| formula | symmetry | case | functional | remark | result |
|---|---|---|---|---|---|
| Sb$_{2}$SSe$_{2}$ | No. 166 | 2D slab, 1-layer | HSE06+BSE | - | E$_{B}$ of the lowest-lying direct exciton 0.267 eV; photon energy of the first optically allowed exciton resonance 1.188 eV |
| In$_{2}$Sb$_{4}$Se$_{4}$Te$_{5}$ | No. 8 | 2D slab, 1-layer | r2SCAN+D3(BJ) | - | nearest-neighbor distance averaged over all atoms 2.849 Å; thickness excluding van der Waals radii 7.171 Å; unit cell dimension a 4.133 Å; b lattice parameter 21.70 Å |
| (10$\bar{1}$0) In$_{3}$PAs$_{2}$ surface | No. 164 | 13.7 Å slab | optB86b-vdW | - | D(E) averaged from about 0.2 eV below to about 0.2 eV above E$_{F}$ 0.510 states/eV per atom |
| (100) InTi surface | No. 51 | 9.7 Å slab | DFT (PBEsol) | - | calculated band gap 0.0 eV |
| KNaCdSnS4 | I-4 | - | SCAN+rVV10 | doubtful: it includes the strain energy of another functional's geometry | E$_{f}$ -1.0 eV atom⁻¹ |
| Sn$_{2}$SrSe$_{3}$ | No. 26 | - | PET-OMAD-S (machine-learned potential) | - | compression modulus 39 GPa |
| Li2PbGeSe4 | I-42m | (100) surface, 3.4 Å film | SevenNet-l3i5 (machine-learned potential) | - | surface energy σ 0.3 J m-2 |
| SnGaMg$_{14}$ | No. 187 | neutral Ga-on-Mg antisite (Ga$_{Mg}$) (next to 2 Ga and 10 Mg), 32-atom simulation cell | hybrid DFT (HSE06) | - | D(E) averaged from about 0.4 eV below to about 0.4 eV above E$_{F}$ 0.366 states/eV per atom |
| CuNiLa$_{2}$Ge$_{4}$ | No. 5 | substitutional Ga on the Ge site (Ga$_{Ge}$) (site 2 of 4), 1 out of 16 | DFT (PBEsol) | - | energy of substitution 0.2 eV |
| ReIn$_{6}$O$_{12}$ | No. 148 | - | hybrid DFT (HSE06) | - | calculated largest energy gap near the Fermi level 2.029 eV; calculated occupied-unoccupied gap 1.260 eV; largest on-site spin moment 0.538 μ_B |
| In$_{3}$AgY$_{3}$Ge$_{2}$ | No. 157 | neutral interstitial Ag (Ag$_{i}$), 27-atom simulation cell | OFR2 | - | D(E) averaged from about 0.4 eV below to about 0.4 eV above E$_{F}$ 0.457 states/eV per atom |
| Ir$_{2}$K$_{3}$O$_{6}$ | No. 148 | neutral missing Ir atom (V$_{Ir}$) (site 1 of 3), 44-atom host supercell, chemical potentials taken from the elemental phases | TM | doubtful: it includes the strain energy of another functional's geometry | formation enthalpy 2.1 eV |
| Ni$_{2}$PdCo$_{2}$ | - | slab model of the (10$\bar{1}$1) surface, slab thickness of about 9 Å, surface indexed in the ordered cell | DFT (PBEsol) | - | D(E) averaged from about 0.2 eV below to about 0.2 eV above E$_{F}$ 1.329 states/eV per atom; spin polarization P close to the Fermi level -70.07 %; largest on-site spin moment 1.906 μ_B |
| ordered In$_{0.75}$Ga$_{0.125}$Al$_{0.125}$N | No. 8 | neutral missing In atom (V$_{In}$) (site 6 of 6), 32-atom simulation cell | B3PW91 | doubtful | calculated largest energy gap near the Fermi level 0.974 eV; calculated occupied-unoccupied gap 0.974 eV |
| (11$\bar{2}$0) lanthanum sulfofluoride surface | No. 187 | 16.4 Å slab | DFT (PBEsol) | - | VBM depth below vacuum 5.0 eV |
| ordered Ga$_{0.625}$Al$_{0.375}$P | No. 6 | neutral P-on-Al antisite (P$_{Al}$) (site 2 of 3), 32-atom simulation cell | DFT (r2SCAN) | - | average outward relaxation of the first-neighbor shell around the defect -0.021 Å; largest atomic shift in the host crystal 0.124 Å |